Computed values

[DFT-r2SCAN] Sc3Mg2Ag4 in P-3m1: unscreened intraband plasma energy = 3.29 eV, lowest plasmon energy = 11.29 eV, −ε′/ε″ (633 nm) = 0.46, fraction of incident sunlight absorbed by an opaque specimen = 37 %, visible light transmittance of a 10 nm film = 38 %, hyperbolic bandwidth = 0.00 eV
[DFT-r2SCAN] ZnGaAl2 in P4/mmm: unscreened intraband plasma energy = 11.86 eV, minimum principal-axis bare plasma energy ħω_p,min = 11.73 eV, lowest plasmon energy = 14.96 eV, −ε′/ε″ (633 nm) = 1.8, fraction of incident sunlight absorbed by an opaque specimen = 10 %, visible light transmittance of a 10 nm film = 7 %
[DFT-r2SCAN] Mg4HfNb3N8 in R-3m: unscreened intraband plasma energy = 4.34 eV, minimum principal-axis bare plasma energy ħω_p,min = 2.54 eV, lowest plasmon energy = 1.79 eV, spectral width of the transmission window above the plasmon = 0.60 eV, fraction of incident sunlight absorbed by an opaque specimen = 56 %, visible light transmittance of a 10 nm film = 86 %
[r2SCAN+rVV10] lutetium polonide in Fm-3m: unscreened intraband plasma energy = 5.64 eV, lowest plasmon energy = 2.44 eV, spectral width of the transmission window above the plasmon = 0.00 eV, −ε′/ε″ (633 nm) = 0.58, fraction of incident sunlight absorbed by an opaque specimen = 44 %, visible light transmittance of a 10 nm film = 66 %
[DFT-r2SCAN] CuAl in P-6m2: unscreened intraband plasma energy = 6.16 eV, minimum principal-axis bare plasma energy ħω_p,min = 6.10 eV, lowest plasmon energy = 15.91 eV, −ε′/ε″ (633 nm) = 0.29, fraction of incident sunlight absorbed by an opaque specimen = 30 %, visible light transmittance of a 10 nm film = 12 %
[DFT-r2SCAN] Sr4Zn2GaSi5 in P-6m2: unscreened intraband plasma energy = 3.88 eV, minimum principal-axis bare plasma energy ħω_p,min = 0.32 eV, lowest plasmon energy = 12.59 eV, fraction of incident sunlight absorbed by an opaque specimen = 55 %, visible light transmittance of a 10 nm film = 43 %, hyperbolic bandwidth = 0.63 eV
[DFT-r2SCAN] FeNiZn2 in P4/mmm: unscreened intraband plasma energy = 5.76 eV, minimum principal-axis bare plasma energy ħω_p,min = 5.38 eV, lowest plasmon energy = 14.23 eV, −ε′/ε″ (633 nm) = 0.09, fraction of incident sunlight absorbed by an opaque specimen = 39 %, visible light transmittance of a 10 nm film = 28 %
[DFT-r2SCAN] ScRhSn in P63/mmc: unscreened intraband plasma energy = 5.13 eV, minimum principal-axis bare plasma energy ħω_p,min = 4.48 eV, lowest plasmon energy = 15.01 eV, fraction of incident sunlight absorbed by an opaque specimen = 47 %, visible light transmittance of a 10 nm film = 31 %, hyperbolic bandwidth = 0.00 eV